{"formula": "CaRb2Cl2I2(100)", "sg": "I4/mmm", "case": "film 10.6 angstroms in thickness", "xc": "PET-MAD-S 1.6 (machine-learned potential)", "γ_surf [J m⁻²]": 0.21}